DFT results

[r²SCAN] ordered Ga1.5Al0.5O3 [Cmc2_1, no. 36]: me* = 0.29 m_0